At the DFT-HSE06 level, tetragonal Ag7Cu in P4/mmm, No. 123 ((110) in-plane biaxial strain of +2%) shows a density of states within about 0.2 eV of the Fermi energy of 0.232 states/eV per atom. According to DFT (LDA), orthorhombic Ru3Cu in Pmm2, No. 25 has a density of states within about 0.2 eV of the Fermi energy of 1.223 states/eV per atom and a mean Fermi speed of 2.853 10⁵ m/s. According to DFT (LDA), cubic HfMnRhNi in F-43m, No. 216 has a density of states within about 0.2 eV of the Fermi energy of 0.863 states/eV per atom, a mean Fermi speed of 3.517 10⁵ m/s, a spin polarization near the Fermi level of -17.11 % and a largest local magnetic moment (spin contribution) of 3.585 μ_B. At the DFT-PBEsol level, monoclinic FeCo3Au3 in Cm, No. 8 (uniaxially strained by +1.5% along [100]) shows a density of states within about 0.2 eV of the Fermi energy of 0.843 states/eV per atom, a spin polarization near the Fermi level of -61.11 %, a largest local magnetic moment (spin contribution) of 2.743 μ_B, a strain energy per atom of 0.808 meV per atom and a uniaxial stress σ (positive in tension) of 1.266 GPa. According to DFT (LDA), tetragonal Mg5Zr3 in I4/mmm, No. 139 has a density of states within about 0.2 eV of the Fermi energy of 1.046 states/eV per atom. At the DFT-PBEsol level, Sr3Ga2As4 in C2/m shows a density of states within about 0.2 eV of the Fermi energy of 0.104 states/eV per atom. At the SOGGA level, tetragonal Ag4In3 in I4/mmm, No. 139 (under an applied pressure of 10 GPa) (remark: doubtful) shows a density of states within about 0.2 eV of the Fermi energy of 0.262 states/eV per atom. At the DFT-PBEsol level, hexagonal InHf3Bi5 in P6/mmm, No. 191 (remark: doubtful) shows a density of states within about 0.2 eV of the Fermi energy of 0.654 states/eV per atom.